DFT results

ZrSnS4 (C2/m), neutral O interstitial, 36-atom cell, from the pure elements | rVV10 | formation energy E_f -1.14 eV